| formula | space group | case | method | remark | result |
|---|---|---|---|---|---|
| wurtzite AlN | - | point defect Hf_Al, q = +1 | r2SCAN | - | Bader charge of N (mean over 4 atoms 2.0 Å from the defect's centre) -2.18 e; Bader charge of N (one atom 2.9 Å from the defect's centre) -2.39 e; Bader charge of Al (mean over 3 atoms 3.1 Å from the defect's centre) 2.40 e; Bader charge of Al (mean over 7 atoms 3.2 Å from the defect's centre) 2.40 e; Bader charge of Al (one atom 4.9 Å from the defect's centre) 2.40 e |
| α-quartz SiO2 | P3221 | (H_i + O_i) complex, q = -1 | r2SCAN | - | Bader charge of O (mean over 2 atoms 2.7 Å from the defect's centre) -1.61 e; Bader charge of O (one atom 3.1 Å from the defect's centre) -1.62 e; Bader charge of O (mean over 2 atoms 3.3 Å from the defect's centre) -1.62 e; Bader charge of Si (one atom 3.4 Å from the defect's centre) 3.23 e; Bader charge of O (mean over 2 atoms 3.8 Å from the defect's centre) -1.62 e; Bader charge of Si (one atom 3.8 Å from the defect's centre) 3.22 e |
| amorphous InGaZnO4 | - | In atom (with a share of the trapped electrons; neighbours O at 2.21 and 2.41 Å; nearest metal Zn at 3.42 Å; 3.1 Å from the defect) at interstitial H (charge -1; as a hydroxyl; nearest metals Ga at 2.4 Å, In at 2.5 Å, In at 2.7 Å, In at 2.9 Å and In at 3.1 Å) | LAK on r2SCAN geometries | such values missed their lab check, which had only other elements; a learned potential made the glass; metals trap two of the electrons, and in HSE06 such forms are almost never as stable as charge +1; includes a lasting rearrangement of the glass | quadrupole coupling C_Q of ¹¹⁵In -305 MHz; field-gradient asymmetry η 0.55 |
| amorphous In-Zn mixed oxide with a molar In-to-Zn ratio of 1:2 | - | O atom (bonded to 2 In and 2 Zn; 3.70 Å from the defect) at an O vacancy (charge +2; the missing O was bonded to 1 In and 3 Zn; nearest metals In at 2.3 Å, Zn at 2.4 Å, Zn at 2.5 Å, Zn at 2.7 Å and Zn at 3.3 Å) | r2SCAN | such values missed their lab check; a learned potential made the glass | quadrupole coupling C_Q of ¹⁷O 2.69 MHz; field-gradient asymmetry η 0.55 |
| bare molybdenum(110) | - | reaction Hf(NMe2)4 → Hf(NMe2)3* + NMe2* (Hf(NMe2)4 = tetrakis(dimethylamido)hafnium) at a full inhibitor layer of ethanol (bound by EtOH → C2H5O* + ½ H2; 5.9 per nm²), less one molecule per cell,, 1.54 nm² supercell, gas pressure 10 Pa | transition-state theory on optB88-vdW//r2SCAN+rVV10 | not checked against measurements; the inhibitors move aside, over an unknown barrier; the reference layer relaxed to a lower form; with estimated vibrations | log10 of the rate constant of the reaction from the adsorbed state in s⁻¹ (250 °C) -17.6 |
| amorphous In-Ga mixed oxide with a molar In-to-Ga ratio of 1:1 | - | O atom (bonded to 2 In and 2 Ga; 3.60 Å from the defect) at an O vacancy (charge +2; the missing O was bonded to 1 In and 2 Ga; nearest metals Ga at 1.8 Å, In at 2.3 Å, Ga at 2.7 Å, Ga at 2.8 Å and In at 3.2 Å) | r2SCAN | such values missed their lab check; a learned potential made the glass; includes a lasting rearrangement of the glass | quadrupole coupling C_Q of ¹⁷O 2.51 MHz; field-gradient asymmetry η 0.70 |
| RhSi | Pnma | 0.2 at.% excess Rh | RPBE + transition-state theory with r2SCAN vibrations | the same calculation in r2SCAN missed its lab check on diffusion in compounds; a lower path may exist | Arrhenius activation energy at 300 °C of the net-transport (not tracer) diffusivity of Si (along a) 1.37 eV; log10 of the net-transport (not tracer) diffusivity of Si in cm²/s at 100 °C (along a) -24.1; log10 of the net-transport (not tracer) diffusivity of Si in cm²/s at 300 °C (along a) -17.6; log10 of the net-transport (not tracer) diffusivity of Si in cm²/s at 400 °C (along a) -15.9 |
| 5-layer stack of BN in Ab Bc Cb Ba Ac stacking | - | anion positions in capital letters, lowest atomic plane first | HSE06 on r2SCAN+rVV10 geometries | not checked against measurements | computed band gap 5.41 eV |
| Ir | Fm-3m | migration of the Ir vacancy, native-atom diffusion, not impurity diffusion | optB86b-vdW on r2SCAN geometries | - | activation energy of diffusion with equilibrium vacancies 4.31 eV |
| non-polar orthorhombic (Pbcn) HfO2 with Mg on 3.12% of the cation sites and compensating vacancies on 1.56% of the O sites | - | clamped to the polar phase's (001) plane at -2% biaxial strain, in its own lowest orientation, one quasi-random Hf31MgO63 cell | r2SCAN+rVV10 | - | effective coordination number of Mg 4.9; mean bond length of Mg 2.023 Å; effective coordination number of Hf 5.7; mean bond length of Hf 2.071 Å; effective coordination number of O 2.9; mean bond length of O 2.070 Å |
| the aqueous equilibrium [Ni(H2PO4)(H2O)5]⁺ + H2PO4⁻ ⇌ [Ni(H2PO4)2(H2O)4] + H2O | - | ligand, in any protonation state: phosphate | PBE0-D3(BJ)/SMD//B3LYP-D4 with 12 explicit outer waters | the same calculation in ωB97M-V/SMD missed its lab check; the method's mean absolute error on like measurements is 2.2 log units | log10 of the binding constant at 25 °C -0.5 |
| Sn_Si at the (112)[1-10] symmetric tilt grain boundary in C11b MoSi2 | - | X_Si substitutional at the GB, distance to GB plane 2.8 Å, one X atom per 0.82 nm² | r2SCAN | not checked against measurements | segregation energy from a substitutional site in bulk MoSi2 (negative if bound) -0.28 eV |
| clean NiSi(010) surface (indexed in Pnma with b as the shortest axis) | - | surface Si atom (bonded to 3 Ni, and to O and Ru of the adsorbate; 0.2 Å above the adsorbate-free surface's top heavy atom) beside reacted RuO4 (split into O3Ru (on Ni and Si) and O (on Si)), adsorbed at a surface density of 0.89 × 10¹⁴ per cm² | PBEsol ΔSCF on r2SCAN+rVV10 geometries | its lab check passed, but had no case like this; the thin slab distorts; the surface is metastable, as it has a lower form; other products may be lower | core-level Si 2p3/2 binding energy (from the Fermi level, calibrated to one measured line) 100.24 eV; core-level Si 2p3/2 binding-energy shift (relative to the substrate's own line) 0.47 eV |
| chlorine interstitial in the subsurface region of NiSi2(111) (Si-terminated) | - | Cl coverage of 2.0 atoms/nm², most favorable site at most 2.58 Å beneath the surface | RPBE on rescaled rev-vdW-DF2 geometries | the same calculation in rev-vdW-DF2 missed its lab check on pure metals; a host atom moved far off its site; metastable, as a structure with a displaced host atom lies over 1 eV lower | absorption energy (Cl taken from gaseous HCl minus ½ H2, negative if exothermic) 4.98 eV; energy relative to Cl on the surface 5.95 eV |
| wurtzite AlN with Lu on 8.33% of the cation sites | - | (0001) film at 0% biaxial strain, one quasi-random Al44Lu4N48 cell | LDA | the same calculation in r2SCAN+rVV10 missed its lab check | electromechanical coupling kt² 10.6 % |
| one Cu atom on suspended single-layer 1H-WSe2 with a vacancy cluster of one W plus three nearest-neighbour Se atoms, cut from the top face | - | - | rev-vdW-DF2 on r2SCAN+rVV10 geometries | the same calculation in r2SCAN+rVV10 missed its lab check | binding energy (at its deepest site, against the free atom, positive if bound) 3.44 eV; energy relative to the free atom (at the transition state for passing through) -3.44 eV; energy relative to an adatom on the pristine sheet (at its deepest site) -2.45 eV; energy relative to an adatom on the pristine sheet (at the transition state for passing through) -2.45 eV |
| Si–Sc pair (neutral atoms, isolated) | - | most stable electronic state found, E = 0 for the dissociated atoms | scalar-relativistic LDA | not checked against measurements | interaction energy (1 Å apart) 72.19 eV; interaction energy (1.1 Å apart) 44.84 eV; interaction energy (1.2 Å apart) 27.50 eV; interaction energy (1.3 Å apart) 16.76 eV; interaction energy (1.4 Å apart) 10.01 eV; interaction energy (1.5 Å apart) 5.675 eV |
| H–Si(100)(2×1) with one Si–H bond per dimer atom | - | band of the rock of CH3 bonded to C (mixed with the C-C stretch of CH3 bonded to C; rock of CH3 bonded to N; the 2nd highest in wavenumber of 4 such; 4 modes per cell) at the reacting site after the step Si-H* + Hf(NEtMe)4 → Si-Hf(NEtMe)3* + HNEtMe, 1.2 nm² surface cell | r2SCAN+rVV10 | not checked against measurements; this method's intensities are noisy on Si and Ge, and weak ones by twofold or more; the product may have lower forms | infrared intensity (per cell, field normal to the surface) 7.1 km/mol |
| Xe–Os pair (neutral atoms, isolated) | - | lowest-energy state found, ratio of the interatomic potential to the unscreened nuclear repulsion | scalar-relativistic r2SCAN | not checked against measurements | screening function (0.9 Å apart) 0.00785; screening function (1 Å apart) 0.00556; screening function (1.1 Å apart) 0.00396 |
| cubic Y2O3 | Ia-3 | vacancy of Y, charge +1, spin 1, on the Y site with 6 O at a mean 2.28 Å, about C1 symmetry, nucleus: Y with 6 O at 2.21 to 2.33 Å, 2.28 Å from the atom with the most spin | r2SCAN on HSE06 geometries | the state is in doubt; the isotropic part lacks core polarization | isotropic ⁸⁹Y hyperfine coupling a 3.44 MHz; axial ⁸⁹Y hyperfine coupling b (A∥ = a + 2b) 0.13 MHz |
| bare tungsten(110) | - | reaction Ru(tmm)(CO)3 → C7H5O3Ru* + H* (by C-H scission; Ru(tmm)(CO)3 = tricarbonyl(trimethylenemethane)ruthenium) at a full inhibitor layer of aniline (bound by aniline → C6H6N* + ½ H2; 2.0 per nm²), surface cell area 1.48 nm² | optB88-vdW//r2SCAN+rVV10 | not checked against measurements | transition-state energy (relative to the separated reactants) -0.86 eV; activation barrier (from the adsorbed state) 3.46 eV; shift of the transition-state energy by the inhibitor (inhibited less uninhibited surface, each at its best site) 3.73 eV |
| unsupported 6-cation-layer (001) slab cleaved from ferroelectric o-ZrO2 (Pca21) | - | c as the polar axis, each termination takes up 2 H2O per cell of area 27 Å², terminations named for their as-cleaved polarity | LDA on r2SCAN+rVV10 geometries | not checked against measurements; the film left that phase as it relaxed, and what it became depends on the search | excess energy per surface area (mean of both faces, relative to the crystal and free H2O at 0 K) -0.598 J/m²; energy relative to the bulk monoclinic (P21/c) phase and free H2O at 0 K -125.8 meV per cation |
| Pt_1 on Ni(110) | - | - | transition-state theory on RPBE | the same calculation in r2SCAN+rVV10 missed its lab check on barriers; the prefactor is assumed, and may be tenfold off | rate per path of exchange with a surface atom (25 °C) 9500 s⁻¹; rate per path of exchange with a surface atom (100 °C) 420000 s⁻¹; rate per path of exchange with a surface atom (250 °C) 3.2e+07 s⁻¹; rate per path of exchange with a surface atom (400 °C) 3.4e+08 s⁻¹ |
| the gas-phase dissociative electron attachment e⁻ + Sn(SiH3)3 → Sn(SiH3)2⁻ + SiH3 | - | - | ωB97M-V//ωB97X-D3(BJ) | not checked against measurements | thermochemical threshold energy at 0 K 0.09 eV |